First-principles data

Y$_{2}$Se$_{3}$ (Fddd, orthorhombic) by strained cells' stresses (r2SCAN+rVV10) => P-wave modulus (AMSET input) 85 GPa
SrGa4Se7 (Pc), temperature: 900, bands: hse06, carriers: holes, doping: 19 by strained cells' stresses (r2SCAN+rVV10) => P-wave modulus (AMSET input) 50 GPa
WSeS (P$\bar{3}$m1, trigonal) by strained cells' stresses (r2SCAN+rVV10) => P-wave modulus (AMSET input) 110 GPa
CuPt-ordered Ga$_{2}$AsP (R3m, rhombohedral) by strained cells' stresses (r2SCAN) => P-wave modulus (AMSET input) 150 GPa